{"compound": "ordered Ta0.5Nb0.5N", "space_group": "P321, no. 150", "system": "C at the N position (CN) (next to 2 Nb and 3 Ta), 1-in-18 replacement", "method": "HSE06", "near-Fermi-level density of states (DOS, window half-width ≈ 0.4 eV) [states/eV per atom]": 0.073}
{"compound": "TaMoS2Te2", "space_group": "Pm, no. 6", "system": "free-standing 2D crystal, 1 monolayer", "method": "r²SCAN+rVV10", "E_form [eV atom⁻¹]": -0.63}